DFT results

compound  case  functional  remark  result
a free-standing (011) film of 8 cation layers cut from polar orthorhombic (Pca21) Hf0.5Zr0.5O2  polar axis c, Hf and Zr in alternate planes, with 2 H2O taken up on each face and 1 × (H⁺ taken off on the positive face and H⁺ added on the negative face) per 37 Å² cell  LDA on r2SCAN+rVV10 geometries  not checked against measurements; sensitive to the arrangement of H  vacuum level step across the film (positive-polarization side minus negative-polarization side) 1.20 eV
freestanding ZrO₂ membrane with (011) faces and 8 cation layers, derived from the polar oIII polymorph (Pca2_1)  bulk polarization along c, 1×2 supercell, F⁻ bound to the positive termination and F in place of O on the negative one, 3 of each per 76 Å² cell  r2SCAN+rVV10  not checked against measurements; it may have no barrier to the lower form; only metastable  vacuum level step across the film (positive-polarization side minus negative-polarization side) 0.42 eV
freestanding HfO₂ membrane with (111) faces and 6 cation layers, derived from the polar oIII polymorph (Pca2_1)  bulk polarization along c, 1×2 supercell, OH⁻ on the positive termination and H⁺ on the negative one, each at a coverage of 2 per 90 Å² cell  r2SCAN+rVV10  not checked against measurements; sensitive to the arrangement of H  vacuum level step across the film (positive-polarization side minus negative-polarization side) 0.37 eV; change in ionization potential relative to the bare film (from the bulk VBM, averaged over both surfaces) -0.73 eV